| Crystal | Symmetry | Theory | Result |
|---|---|---|---|
| Sr3Y2P4 | C2/m | r2SCAN | density 3.75 g/cm3; ΔE vs. competing phases 52 meV atom⁻¹; E_coh 4.50 eV atom⁻¹; density of states at the Fermi level 0.04 per eV per atom |
| LaMg2MnGaP4 | Pnma | r2SCAN+rVV10 | site magnetic moment (max.) 3.85 μ_B; net magnetization 0.00 T; E(lowest non-FM order) − E(FM) -258 meV per magnetic atom |